Computed values

* Ni4AuAgIn6 (P2/m), neutral Ni vacancy (site 2 of 4), 36-atom cell: HSE06 density of states N(E) averaged over approximately E_F ± 0.4 eV 0.357 states/eV per atom
* Ca2Pt4Sn3Zn (P-4m2, tetragonal), neutral native Zn interstitial, 30-atom simulation cell, with respect to the elemental phases: optB88-vdW (remark: doubtful: it includes the strain energy of another functional's geometry) formation energy E_f 1.17 eV
* AuInTe3Zr (P2_1/m, monoclinic), (010) face, 6.1 Å thick film: r²SCAN (remark: doubtful: it includes the strain energy of another functional's geometry) γ_surf 0.36 J m⁻²
* YNiAu (P21/c), (001) surface, 3.4 Å film: LDA density of states N(E) averaged over approximately E_F ± 0.2 eV 0.666 states/eV per atom
* CaHfK2Se4 (P2/m, monoclinic), Rb-for-K substitution (site 2 of 2), 1 of 8 replaced: r²SCAN ΔE_sub 0.24 eV
* AuCa3Pd2 (P4/mmm, tetragonal): PBEsol volume 21.5 Å³ per atom
* Zr3Fe2Cu (P4/mmm): PET-OMat-S (machine-learned potential) elastic constant C44 36.94 GPa, Poisson's ratio (Voigt–Reuss–Hill average) 0.349, longitudinal sound speed in the polycrystalline material 4.961 km/s, isotropic aggregate V_S 2.387 km/s, Debye temperature derived from elastic moduli 314.1 K
* TaB2 (P-3m1): r²SCAN lattice parameter a 3.087 Å, c-axis length 3.313 Å